Calculated properties

* CHCHO(a) → C2H2(a) + O(a) on the Ru(0001) facet: optB88-vdW//rev-vdW-DF2 (remark: not checked against measurements) reaction energy relative to isolated adsorbed species, without coadsorbate interactions -1.00 eV
* bond scission in a free Ga(O2CH)2 molecule to form Ga(O2CH) and O2CH: r2SCAN-D4//ωB97X-D3(BJ) (remark: not checked against measurements) bond cleavage energy at 0 K 2.33 eV
* gas-phase reaction SiH3OCH3 → SiH2OCH3 + H: r2SCAN-D4//PBE0-D3(BJ) (remark: not checked against measurements) heat of reaction, ΔH, at 298 K 367.1 kJ mol⁻¹
* a single Pt adatom on Ti(0001): PBEsol (remark: the program warned about an electronic state) shortest interatomic distance to Ti at the equilibrium adsorption site (lowest in energy) 2.44 Å, height h at the preferred adsorption site, above the top atom of the clean surface 1.72 Å, absolute value of the Hirshfeld-projected spin moment on the adatom, most stable site 0.00 Bohr magnetons
* cubic molybdenum (Im-3m), freestanding 1.78-nm-thick (110)-oriented thin film, 8 monolayers: r2SCAN (remark: this method missed its lab check on elements' work functions) electron work function 4.60 eV
* amorphous Al2O3 surface with an OH density of 7.2 nm⁻², reaction O-H* + GaMe3 → O-GaMe2* + CH4 (GaMe3 = trimethylgallium) at a full inhibitor layer of aniline (bound by aniline + OH* → C6H6N* + H2O; 4.5 per nm²), less one molecule per cell,, surface cell area 1.11 nm², p = 10 Pa: transition-state theory on HSE06-D3(BJ)//r2SCAN+rVV10 (remark: not checked against measurements; one patch of a glass that a learned potential made; the slab has a lower form; with estimated vibrations) −kB d ln k_des/d(1/T) of the gaseous product at 250 °C 0.09 eV, log10[k_des(product) (s⁻¹)] at 250 °C 11.7
* amorphous ternary oxide containing indium and gallium in a mole ratio of 3 to 1, Ga atom (bonded to 5 O; to 4 O without the defect; 3.88 Å from the defect) at an O vacancy (charge +2; the missing O was bonded to 3 In and 1 Ga; nearest metals Ga at 1.9 Å, In at 2.3 Å, In at 2.5 Å, In at 2.5 Å and In at 3.4 Å): HSE06 on r2SCAN geometries (remark: such values missed their lab check; a learned potential made the glass; includes a lasting rearrangement of the glass) ⁷¹Ga NMR quadrupolar coupling parameter C_Q -26.3 MHz
* interstitial N at the Σ7 (321)[-111] symmetric tilt grain boundary in CsCl-type RuAl, 1.00 nm² per solute atom: PBEsol (remark: not checked against measurements) effect of solute on work of separation, per solute atom, Rice-Wang (positive = cohesion-enhancing, negative = embrittling), ground-state solute site on either fracture surface -0.89 eV
* TaN(100) (cubic, clean, distorted), N atom (in C3H10NSi; bonded to H and Si, and to Ta of the surface) of reacted SiMe3(NHSiMe3) (split into C3H10NSi (on Ta) and C3H9Si (on Ta)), θ = 0.65 nm⁻²: RPBE ΔSCF on r2SCAN+rVV10 geometries (remark: its lab check passed, but had no case like this; the thin slab distorts; the surface is metastable, as it has a lower form; the slab is probably too thin, so it may be 0.4 eV off; other products may be lower) Fermi-referenced N 1s XPS binding energy calibrated to a single measured peak 397.26 eV, N 1s core-level shift with respect to the substrate line -1.19 eV
* gas-phase reaction BH2(OiPr) → BH2 + OiPr: PBE0-D3(BJ) B-O bond distance to the departing ligand in the reactant complex 1.337 Å, total Wiberg-Mayer bond index to the leaving ligand 1.31, k_rel (relaxed force constant) of the bond undergoing dissociation 711 N/m, Bader charge of the leaving ligand in the reactant -0.77 e, unrelaxed electronic dissociation energy 607 kJ mol⁻¹
* amorphous In-Ga-Zn oxide (In:Ga:Zn = 5:1:6), O atom (bonded to 1 In, 1 Ga and 1 Zn; 3.93 Å from the defect) at an O vacancy (charge +2; the missing O was bonded to 4 In; nearest metals In at 1.7 Å, In at 2.1 Å, In at 2.3 Å, In at 2.5 Å and Zn at 3.2 Å): LAK on r2SCAN geometries (remark: such values missed their lab check; a learned potential made the glass; includes a lasting rearrangement of the glass) ¹⁷O quadrupolar coupling constant C_Q 3.94 MHz
* reduced-density amorphous InGaZnO4 (ρ = 5.53 g cm⁻³), In atom (bonded to 6 O at 2.08 to 2.39 Å), melt-quench model no. 6, without defects: r2SCAN (remark: such values missed their lab check, which had only other elements; a learned potential made the glass) QCC C_Q for In-115 215 MHz, quadrupolar asymmetry parameter ηQ 0.49
* free-standing (010) slab of nonpolar orthorhombic (Pbcn) Hf0.5Zr0.5O2 with 5 cation layers, clean slab, Hf and Zr on alternating planes, indexed to a 4.9 × 5.7 × 5.2 Å bulk cell: r2SCAN+rVV10 (remark: not checked against measurements) ⟨M–O⟩ bond length of 2-coordinated O at the lower-vacuum-level termination 2.02 Å, average net charge from Bader partitioning for oxygen bonded to 2 cations at the surface with the lower vacuum energy level -1.28 e, ⟨M–O⟩ bond length of 3-coordinated O at the lower-vacuum-level termination 2.08 Å, average net charge from Bader partitioning for oxygen bonded to 3 cations at the surface with the lower vacuum energy level -1.32 e
* unsupported (100) nanosheet comprising 6 cationic layers of orthorhombic Pca21-ZrO2, c as the polar axis, unpassivated: r2SCAN+rVV10 (remark: not checked against measurements) mean metal–ligand bond distance ⟨d⟩ in metal layer 1 numbered from the surface and averaged over the two faces 2.056 Å, mean metal–ligand bond distance ⟨d⟩ in metal layer 2 numbered from the surface and averaged over the two faces 2.119 Å, mean metal–ligand bond distance ⟨d⟩ in metal layer 3 numbered from the surface and averaged over the two faces 2.133 Å
* cubic intermetallic Mo3Al (Pm-3n), randomly distributed Al vacancies, concentration 48% on the aluminum sublattice, 12.0 per 100 sites overall: PBEsol N(EF) 0.83 states/(eV atom)
* cyclo[CCCH2CH2CCCH2CH](ads) + O(ads) → cyclo[CCCH2CHCCCHCH2](ads) + OH(ads) on Ir(211): harmonic transition-state theory on rev-vdW-DF2 (remark: this method missed its lab check on barriers) log₁₀(k1/s⁻¹), forward step, per site with θ = 1 for each adsorbed reactant, T = 200 °C -3.1, log₁₀(k1/s⁻¹), forward step, per site with θ = 1 for each adsorbed reactant, T = 300 °C -0.2, log₁₀(k1/s⁻¹), forward step, per site with θ = 1 for each adsorbed reactant, T = 400 °C 1.8, log10 kb (s⁻¹ per site, unit coverages) at 300 °C 0.1
* 4H-SiC(0001), with one H on each top Si atom, after replacing 3.1 H per nm² by F, reaction H(surface) + 1/2 F2(g) → F(surface) + 1/2 H2(g), simulation cell with a 0.98 nm² cross-section parallel to the surface: RPBE//r2SCAN+rVV10 (remark: r2SCAN+rVV10 missed its lab check on metals; on the hexagonally stacked one of this polytype's two terraces) average reaction energy from zero to this coverage -3.81 eV
* ion-pair production in the gas phase (e + CFClI → CFI⁺ + Cl⁻ + e): PBE0-D3(BJ)//ωB97X-D3(BJ) (remark: not checked against measurements) thermochemical threshold Eth(0 K) 8.59 eV
* the aqueous cleavage of the Si-N bond of SiF-NH at a corner of the cage Si4(NH)6, whose other corners bear H (a cluster model of silicon nitride) by HF, 3 further explicit waters, etchant at 1 mol/L, associative path: B3LYP-D4/C-PCM (remark: this method missed its lab check; ωB97M-V's Si-N barriers are far below those from measured etch rates) free-energy increase ΔG at 25 °C between the two states identified by ωB97M-V as setting the barrier 26.9 kJ mol⁻¹
* diamond cubic Si (Fd-3m), Cr migration by the interstitial mechanism, path: the lowest for long-range travel, charge +1: HSE06 barrier height for migration 0.76 eV
* the reaction CHCHCHCHCH* → CHCHCHCCH* + H* on Cu(111): harmonic transition-state theory on r2SCAN+rVV10//rev-vdW-DF2 (remark: the same calculation in rev-vdW-DF2 missed its lab check on barriers; the barrier may be too low, as DFT didn't follow the whole path) log10(kf/s⁻¹) at 200 °C -0.7, log10(kf/s⁻¹) at 300 °C 1.8, log10(kf/s⁻¹) at 400 °C 3.6, log10 kb (s⁻¹ per site, unit coverages) at 300 °C 4.0
* amorphous In-Ga-Zn oxide (In:Ga:Zn = 2:1:1), O atom (bonded to 1 In, 1 Ga and 2 Zn; 3.04 Å from the defect) at interstitial H (charge -1; as H on metal; nearest metals In at 1.7 Å, In at 2.1 Å, Zn at 2.5 Å, In at 3.2 Å and In at 3.4 Å): r2SCAN (remark: such values missed their lab check; a learned potential made the glass; usually not the lowest form at this charge; includes a lasting rearrangement of the glass) ¹⁷O quadrupolar coupling constant C_Q 3.79 MHz, quadrupolar asymmetry parameter ηQ 0.51
* amorphous Ta2O5 with 4.7 OH per nm², reaction O-H* + TaCl5 → O-TaCl4* + HCl (first ligand exchange), 1.27 nm² cell: rev-vdW-DF2//r2SCAN+rVV10 (remark: not checked against measurements; one patch of a glass that a learned potential made; other bonds change too) adsorption energy before reaction (negative if bound) -2.26 eV, reaction energy ΔE, separated reactants → separated products -1.35 eV, ΔE_rxn from the separated reactants to the adsorbed products, prior to desorption -1.81 eV, energy cost of desorbing the gaseous product from the surface 0.46 eV
* N on O's site in amorphous In-Ga-Zn oxide (In:Ga:Zn = 3:1:2), at an O site originally bonded to Ga at 1.95 Å, In at 2.08 Å, In at 2.19 Å, In at 2.27 Å: HSE06 (relaxed in HSE06) (remark: a learned potential made the glass; not checked against measurements, and a related check on crystals missed; the RPA puts such levels lower in energy; one site in one model) trap depth Ec − Et (-1/+1) 0.62 eV
* c-HfO2 (111) slab in vacuum (Fm-3m, 5 cation layers), at +1.5% biaxial strain, bare, held to its symmetry: LDA on r2SCAN+rVV10 geometries (remark: not checked against measurements; keeps its phase only while its symmetry is held) E_surf (mean of both faces, relative to the equally strained crystal) 1.43 J m-2, E − E_bulk(monoclinic P21/c, unstrained) 598.7 meV per cation, magnitude of the vacuum-level step across the film 0.00 eV
* polar orthorhombic (Pca21) ZrO2 with Sr on 6.25% of the cation sites and compensating vacancies on 3.12% of the O sites, with the dopants filling adjacent cation planes in turn, normal to the polar phase's c axis, stress-free, Zr30Sr2O62 cell, uniform polarization reversal with oxygen crossing the cation planes, through Pbcm: r2SCAN (remark: not checked against measurements) energy barrier to polarisation reversal, ΔEb 138.4 meV per formula unit, energy of the switched state relative to the initial state, with the dopant sites unchanged 0.0 meV per formula unit, switched charge density along c divided by two (Ps) 61.5 μC cm⁻²
* OH-terminated amorphous SiO2 (4.1 OH nm⁻²), Ga atom (bonded to 3 O of the surface) of the adsorbed product of the step O-H* + (O)2GaEt* → (O)3Ga* + C2H6 (earlier: GaEt3 binds at O-H and loses Et as C2H6, then the grafted group loses Et as C2H6 to another O-H), θ = 0.69 nm⁻²: HSE06 ΔSCF on r2SCAN+rVV10 geometries (remark: not checked against measurements; one small patch, and a learned potential made the glass; the surface is metastable, as it has a lower form; the product may have lower forms) core-level Ga 2p3/2 binding-energy shift (relative to Ga bonded to 3 C in gaseous GaEt3) 2.65 eV
* cluster of 5 Ni atoms on the clean Ti termination of TiN(111), energetically preferred flat adsorption geometry: PBEsol (remark: includes a change of the slab's own moment; the slab's magnetism may be an artefact) shortest Ni-Ni distance in the cluster 2.47 Å, shortest bond length to surface Ti 2.31 Å, qB(cluster) -3.23 e, cluster net spin magnetic moment from Hirshfeld analysis 0.0 Bohr magnetons, adhesion energy from a single-point free-cluster reference at the supported geometry (positive if bound) 16.29 eV
* AlH(CH3)Br(a) → AlHBr(a) + CH3(a) at the Al-terminated Al3Ti(110) surface: optB88-vdW//rev-vdW-DF2 (remark: the same calculation in rev-vdW-DF2 missed its lab check; the saddle is mainly another motion than the bond's breaking) barrier height from the adsorbed reactant to the transition state 0.52 eV, transition-state level on the energy profile, with the gas-phase reactant as zero -1.29 eV
* iPrOH adsorbed on fluorinated β-Ga2O3(010), with 2.9 terminal F and 8.7 bridging F per nm², coverage 0.73 per nm², intact: r2SCAN+rVV10 (remark: the surface is metastable, as it has a lower form; a bond of the surface opens) length of the shortest adsorbate-to-surface O-Ga bond 1.89 Å, shortest O-H···F hydrogen bond length, from adsorbate H to acceptor F 1.45 Å, largest change in d(O–H) from the free to the adsorbed molecule 0.062 Å, largest change in d(C–O) from the free to the adsorbed molecule 0.058 Å, largest change in d(C–H) from the free to the adsorbed molecule -0.011 Å
* P42/nmc-phase Hf0.5Zr0.5O2 whose cation sites are 3.12% Ba and whose O sites are 1.56% vacant, the vacancies compensating the dopant, in-plane lattice fixed to the polar phase's (001) plane at +3% biaxial strain, most stable orientation of this phase, one Zr16Hf15BaO63 special quasirandom structure: r2SCAN+rVV10 (remark: the tetragonal cell is distorted, and is tetragonal only on average) V per cation 35.68 Å³, average biaxial film stress σf (compressive negative) 8.2 GPa
* a shorted capacitor of wurtzite AlN (0001) between W(110) electrodes, 10 cation planes thick, bcc W strained to fit the film, abrupt single-domain model, at the interface that the polarization points toward: r2SCAN+rVV10 (remark: not checked against measurements) area-normalised count of contacts from film aluminum to electrode tungsten 26.4 per nm², length of the shortest contact between aluminum in the film and tungsten in the electrode 2.74 Å, average length of interfacial contacts between Al atoms of the film and W atoms of the electrode 3.02 Å